Q: What does vdW-DF-C09 give for a (11-20)-oriented surface of BaLaAu2Sn2 in P-3m1, trigonal (thickness t = 4.8 Å)?
A: The density of states within about 0.2 eV of the Fermi level is 0.823 states/eV per atom.

Task: estimate the HSE06 result for the (110) surface of MgZrRuRh in F-43m (4.5 Å film).
Answer: density of states within about 0.2 eV of the Fermi level 0.579 states/eV per atom

Q: What does PBEsol give for the (100) surface of Ru5Rh in C2/m (4.7 Å film)?
A: The density of states within about 0.2 eV of the Fermi level is 1.201 states/eV per atom.

Q: What does PBEsol give for a (110)-oriented surface of Pt5Cu in C2/m, monoclinic (thickness t = 8.0 Å)?
A: The density of states within about 0.2 eV of the Fermi level is 1.453 states/eV per atom.

Task: estimate the optB86b-vdW result for BaMgAuAg in R3m, rhombohedral.
Answer: density of states within about 0.2 eV of the Fermi level 0.514 states/eV per atom and mean Fermi velocity 5.970 10⁵ m/s

Task: estimate the HSE06 result for the (110) surface of MnFe2Co in Pmm2 (7.9 Å film).
Answer: density of states within about 0.2 eV of the Fermi level 0.208 states/eV per atom, spin polarisation near the Fermi level 4.91 % and largest spin moment on one atom 4.124 μB

Task: estimate the r2SCAN result for a (11-20)-oriented surface of Zr4GeC2S in P-6m2, hexagonal (thickness t = 5.0 Å).
Answer: density of states within about 0.2 eV of the Fermi level 0.502 states/eV per atom

Task: estimate the mBEEF result for a film, in (110) orientation, of Ca5ZnIn4 (thickness ≈ 8 Å, Tl substituted for the outermost In).
Answer: density of states within about 0.2 eV of the Fermi level 0.712 states/eV per atom

Q: What does HSE06 give for Rh5Ni4 in I4/mmm?
A: The density of states within about 0.2 eV of the Fermi level is 0.368 states/eV per atom, the spin polarisation near the Fermi level is -30.13 % and the largest spin moment on one atom is 1.285 μB.

Task: estimate the r2SCAN result for a (101)-oriented surface of Ba3Mg2 in P4/mmm, tetragonal (thickness t = 4.2 Å).
Answer: density of states within about 0.2 eV of the Fermi level 1.737 states/eV per atom

Q: What does BLYP give for TiNb in Pm-3m?
A: The density of states within about 0.2 eV of the Fermi level is 1.996 states/eV per atom and the mean Fermi velocity is 3.796 10⁵ m/s.

Task: estimate the r2SCAN result for ordered Hf0.5Zr0.25Ti0.25N in P3m1, trigonal.
Answer: density of states within about 0.2 eV of the Fermi level 0.284 states/eV per atom

Task: estimate the optB86b-vdW result for a (100)-oriented surface of VCoPtPd in I-4m2, tetragonal (thickness t = 9.3 Å).
Answer: density of states within about 0.2 eV of the Fermi level 1.300 states/eV per atom, spin polarisation near the Fermi level -2.67 % and largest spin moment on one atom 0.981 μB

Q: What does r2SCAN give for YHfPt4Ga2 in P-6m2?
A: The density of states within about 0.2 eV of the Fermi level is 0.454 states/eV per atom.

Task: estimate the HSE06 result for DyAgSn in P6_3mc, hexagonal (remark: doubtful).
Answer: density of states within about 0.2 eV of the Fermi level 1.601 states/eV per atom

Q: What does LDA give for KRh2P2 in I4/mmm, tetragonal?
A: The density of states within about 0.2 eV of the Fermi level is 0.317 states/eV per atom.